Computed values

- BaSrCuAs₂ (space group Cmc2₁): DFT-HSE06 (remark: doubtful: this method may have relaxed the cell to another structure than the given one; without LO-TO splitting) highest phonon wavenumber at q = 0 (without LO–TO splitting) 215 1/cm
- Hg₃Zn₄Te₇ (space group I-4m2): DFT-PBEsol formation energy per atom -0.3 eV/atom
- BaLi3 (space group Pmmm): PET-OMat-S (machine-learned potential) formation energy per atom 0.1 eV/atom
- Rh₅InAl₄ (space group P4/mmm): TM V/N 14 A^3/atom
- LaAl₂C₂ (space group P-3m1): DFT-r2SCAN formation energy per atom -0.4 eV/atom
- TaMoNb4W6 (space group I4/mmm): SG4 V/N 16 A^3/atom
- TiSiO₄ (space group I-4): DFT (LDA) (remark: doubtful) conduction-band effective mass 3.34 mₑ
- Al₂Se₂S (space group Cm): PET-MAD-S 1.6+D3(BJ) (machine-learned potential) Hill-averaged shear modulus GH 24.75 GPa, modulus of elasticity (Hill average) 62.80 GPa, maximum zone-centre vibrational frequency of the computational cell 501.3 1/cm, mixing energy relative to Al₂Se₃ and Al₂S₃ in the P3m1 structure 6.769 meV atom⁻¹, Hill-averaged Poisson ratio 0.269